{"formula": "PdTa2S4Se2", "sg": "No. 12", "xc": "rVV10", "bulk modulus B0 [GPa]": 45}
{"formula": "Be3Hg2ZnS6", "sg": "No. 156", "xc": "PBEsol", "calculated Eg^dir [eV]": 0.352}